Calculated properties

PBEsol ΔSCF on r2SCAN+rVV10 geometries run on α-quartz SiO2(0001) with 9.7 geminal silanols per nm², C atom (in C11H25HfN3; bonded to 3 H and N; 3.5 Å above the adsorbate-free surface's top heavy atom) of reacted HfCp(NMe2)3 (turned into C11H25HfN3 (with H2 from the slab, on O)), coverage 0.70 per nm² (remark: not checked against measurements; other products may be lower) finished: core-level C 1s binding-energy shift (relative to C bonded to 3 H and N in gaseous HfCp(NMe2)3) = 1.56 eV
PBEsol ΔSCF on r2SCAN+rVV10 geometries run on hydroxyl-covered monoclinic HfO₂(1̄11) with OH densities of 2.3 nm⁻² (terminal) and 2.3 nm⁻² (bridging), C atom (bonded to 2 F and C) of intact adsorbed hexafluorobutadiene, surface coverage 0.76 nm⁻² (remark: not checked against measurements; a bond of the surface opens) finished: core-level C 1s binding-energy shift (relative to C bonded to 2 F and C in gaseous C4F6) = -1.63 eV
PBEsol ΔSCF on r2SCAN+rVV10 geometries run on hydroxylated α-Al2O3(0001), with 15.3 bridging OH per nm², C atom (in C2H6AlO; bonded to 2 H, C and Al) of the adsorbed product of the step O-AlEt2* + H2O → O-AlEt(OH)* + C2H6 (earlier: AlEt3 monomer binds at O-H and loses Et as C2H6), coverage 0.73 per nm² (remark: not checked against measurements; the product may have lower forms) finished: core-level C 1s binding-energy shift (relative to C bonded to 2 H, C and Al in gaseous AlEt3) = -1.49 eV
r2SCAN ΔSCF on r2SCAN+rVV10 geometries run on bare Ru(0001), C atom (bonded to 3 H and Si; one of 3 alike) of intact adsorbed SiMe3(NMe2), coverage 0.99 per nm² (remark: not checked against measurements; the hole is probably overscreened in this small cell; a charge-transfer final state, so the main line may lie higher) finished: core-level C 1s binding-energy shift (relative to C bonded to 3 H and Si in gaseous SiMe3(NMe2), after adding the adsorbate-free surface's work function) = 0.56 eV, final-state (screening) part of the C 1s shift (relative to C bonded to 3 H and Si in gaseous SiMe3(NMe2), after adding the adsorbate-free surface's work function) = -1.34 eV